Formula  Symmetry  Functional  Computed widest gap near the Fermi level [eV]  Computed gap between filled and empty levels [eV]  expt.
alpha-gallium oxide  R-3c, no. 167  DD-RSH-CAM  6.104  6.104  band gap = 5.1 eV (α, corundum)